Calculated properties

According to r²SCAN+rVV10, Tm3As2S3 [I4/mmm] has a mass density of 7.61 g/cc and a D(EF) of 0.153 per eV per atom.
According to PBEsol, HfTaCP [P-6m2] has a mass density of 12.04 g/cc, an energy relative to competing phases of -6 meV/atom and a D(EF) of 0.138 per eV per atom.
According to r²SCAN+rVV10, Li2PdSn [F-43m] has a mass density of 6.32 g/cc, an energy relative to competing phases of -25 meV/atom, an energy of cohesion of 3.37 eV atom⁻¹ and a D(EF) of 0.33 per eV per atom.
According to r2SCAN, Rh4ZnAl3 [Im-3m] has a mass density of 8.78 g/cc, an energy relative to competing phases of 8 meV/atom, an energy of cohesion of 5.28 eV atom⁻¹ and a D(EF) of 0.18 per eV per atom.
Measurements on Be2SiO4 (phenacite, R-3) find a density of 2.99 g/cm³ (theoretical density). According to r2SCAN, beryllium orthosilicate [I-42m] has a mass density of 3.06 g/cc, an energy relative to competing phases of 114 meV/atom and an energy of cohesion of 6.27 eV atom⁻¹.
At the r²SCAN+rVV10 level, Sr3YO4 [I-43m] shows a mass density of 5.42 g/cc, an energy of cohesion of 5.75 eV atom⁻¹ and a D(EF) of 0.208 per eV per atom.
At the r2SCAN level, NaBa3O2 [Pmmn] shows a mass density of 3.15 g/cc, an energy relative to competing phases of 69 meV/atom, an energy of cohesion of 3.95 eV atom⁻¹ and a D(EF) of 0.30 per eV per atom.
At the r2SCAN level, LiZnGaAs2 [Fdd2] shows a mass density of 4.98 g/cc, an energy relative to competing phases of 50 meV/atom and an energy of cohesion of 2.83 eV atom⁻¹.
At the r²SCAN+rVV10 level, HgGa2S2 [R-3m] shows a mass density of 5.84 g/cc, an energy relative to competing phases of 74 meV/atom and an energy of cohesion of 3.14 eV atom⁻¹.
According to r2SCAN, MgWSiO6 [P312] has a mass density of 6.57 g/cc, an energy relative to competing phases of 193 meV/atom and an energy of cohesion of 6.07 eV atom⁻¹.
At the r2SCAN level, MgHf2CoNi2Sb2As [P3m1] shows a mass density of 9.13 g/cc, an energy relative to competing phases of 40 meV/atom and an energy of cohesion of 4.71 eV atom⁻¹.
According to r2SCAN, Mo2AlSi3 [P3112] has a mass density of 6.12 g/cc, an energy relative to competing phases of 0 meV/atom, an energy of cohesion of 5.26 eV atom⁻¹ and a D(EF) of 0.30 per eV per atom.
At the r2SCAN level, skutterudite Sn3Ir2Te3 shows a mass density of 8.97 g/cc, an energy relative to competing phases of -87 meV/atom and an energy of cohesion of 4.31 eV atom⁻¹.
According to r2SCAN, ZnBe13S15 [Cm] has a mass density of 2.56 g/cc and an energy of cohesion of 4.38 eV atom⁻¹.
According to r²SCAN+rVV10, ordered K1.5Na0.5MgSiO4 [C2] has a mass density of 2.72 g/cc, an energy relative to competing phases of 23 meV/atom and an energy of cohesion of 5.18 eV atom⁻¹.
At the r2SCAN level, cesium ferrate(VI) [Pnma] shows a mass density of 4.36 g/cc, an energy relative to competing phases of -151 meV/atom and an energy of cohesion of 4.07 eV atom⁻¹.
According to r2SCAN, Cd3BeTe4 [I-42m] has a mass density of 5.61 g/cc, an energy relative to competing phases of 18 meV/atom and an energy of cohesion of 2.54 eV atom⁻¹.
At the r²SCAN+rVV10 level, LuHfPO2 [P3m1] shows a mass density of 9.49 g/cc, an energy relative to competing phases of 76 meV/atom and an energy of cohesion of 7.07 eV atom⁻¹.
According to PBEsol, LiPt5Cu2Zn2H2 [P4/mmm] has a mass density of 14.85 g/cc, an energy relative to competing phases of 102 meV/atom and a D(EF) of 0.25 per eV per atom.
According to r2SCAN, GeSi11C12 [Pm] has a mass density of 3.48 g/cc, an energy relative to competing phases of 38 meV/atom and an energy of cohesion of 6.34 eV atom⁻¹.
In the lab, PdS (P42/m) shows a density of 6.7 g/cm³ (300 K) and a cohesive energy of 3.8 eV per atom. At the r2SCAN level, tetragonal palladium(II) sulfide shows a mass density of 6.61 g/cc, an energy relative to competing phases of -128 meV/atom and an energy of cohesion of 3.99 eV atom⁻¹.
At the r2SCAN level, MgAl2SiP4 [P-42m] shows a mass density of 2.32 g/cc and an energy of cohesion of 3.97 eV atom⁻¹.
According to r²SCAN+rVV10, Nb2MoO8 [Cm] has a mass density of 5.17 g/cc, an energy relative to competing phases of 49 meV/atom and an energy of cohesion of 6.43 eV atom⁻¹.
When TlF (Pbcm) is measured, the density is 8.23 g/cm³ (277 K). According to rev-vdW-DF2, thallous fluoride-I [P4/nmm] has a mass density of 8.48 g/cc and an energy relative to competing phases of -205 meV/atom.
According to r2SCAN, TiNbRu2 [Pm-3m] has a mass density of 9.45 g/cc, an energy relative to competing phases of 35 meV/atom, an energy of cohesion of 6.47 eV atom⁻¹ and a D(EF) of 0.72 per eV per atom.
According to r2SCAN, Rh3Bi2 [R-3m] has a mass density of 12.39 g/cc, an energy relative to competing phases of 81 meV/atom, an energy of cohesion of 4.25 eV atom⁻¹ and a D(EF) of 0.28 per eV per atom.
According to r2SCAN, Re8BC [P-6m2] has a mass density of 19.41 g/cc, an energy relative to competing phases of 38 meV/atom, an energy of cohesion of 7.49 eV atom⁻¹ and a D(EF) of 0.60 per eV per atom.
According to r2SCAN, ZnAlSbTe [Pca21] has a mass density of 4.89 g/cc, an energy relative to competing phases of 16 meV/atom and an energy of cohesion of 2.87 eV atom⁻¹.
According to r2SCAN, RaAu2SnS4 [I222] has a mass density of 6.51 g/cc, an energy relative to competing phases of 14 meV/atom and an energy of cohesion of 3.80 eV atom⁻¹.
At the r²SCAN+U level, Ra2SrMoO6 [C2/m] shows a mass density of 7.44 g/cc and an energy relative to competing phases of -60 meV/atom.
According to r2SCAN, L10 MnIr [P4/mmm] has a mass density of 15.14 g/cc, an energy relative to competing phases of -132 meV/atom, an energy of cohesion of 5.65 eV atom⁻¹ and a D(EF) of 0.47 per eV per atom.
According to r2SCAN, WRe [P4/nmm] has a mass density of 19.97 g/cc, an energy relative to competing phases of 104 meV/atom, an energy of cohesion of 7.66 eV atom⁻¹ and a D(EF) of 0.74 per eV per atom.